First-principles data

- PbSi₃CGe₃ [Pmm2]: AM05 density of states within about 0.2 eV of the Fermi energy 0.215 states/eV per atom
- Fe-Pd compound FePd [R3̄m]: PBEsol density of states within about 0.2 eV of the Fermi energy 0.830 states/eV per atom, average Fermi velocity 3.943 10⁵ m/s, degree of spin polarisation around E_F -66.84 %, max. atomic spin moment m_s 2.845 μ_B, total energy with respect to the P3m1 structure -11.85 meV/atom [expt.: FePd (CuAuI type, P4/mmm): ordered moment 2.85 μB (for Fe)]
- Cd-Ga compound Cd₅Ga₃ [Pmmm]: PBEsol (remark: doubtful) density of states within about 0.2 eV of the Fermi energy 0.344 states/eV per atom
- Au-Ga-Pb compound Au₄GaPb [R3], at a pressure of 12 GPa: PBEsol density of states within about 0.2 eV of the Fermi energy 0.298 states/eV per atom
- α-Ti [P6₃/mmc]: PBE density of states within about 0.2 eV of the Fermi energy 1.093 states/eV per atom, average Fermi velocity 2.709 10⁵ m/s
- Au-Cu-Sn compound Au₃CuSn₄ [P2/m]: LAK density of states within about 0.2 eV of the Fermi energy 0.309 states/eV per atom
- In₃GaSbBi₃ [Pmm2], under uniaxial strain of +1% in the [100] direction: r²SCAN density of states within about 0.2 eV of the Fermi energy 0.301 states/eV per atom
- thallium aluminum arsenide (TlAlAs₂) [P4/mmm], at a pressure of 3 GPa: r²SCAN (remark: doubtful) density of states within about 0.2 eV of the Fermi energy 0.357 states/eV per atom
- Pt: PBEsol density of states within about 0.2 eV of the Fermi energy 1.783 states/eV per atom, average Fermi velocity 4.321 10⁵ m/s
- niobium selenide (NbSe₂), 2D sheet: LDA density of states within about 0.2 eV of the Fermi energy 0.865 states/eV per atom
- cadmium cobalt oxide (Cd₂Co₃O₅) [I4̄m2]: r²SCAN density of states within about 0.2 eV of the Fermi energy 0.230 states/eV per atom, degree of spin polarisation around E_F -69.06 %, max. atomic spin moment m_s 2.630 μ_B
- bct Sn [I4/mmm]: LDA density of states within about 0.2 eV of the Fermi energy 0.557 states/eV per atom, average Fermi velocity 14.98 10⁵ m/s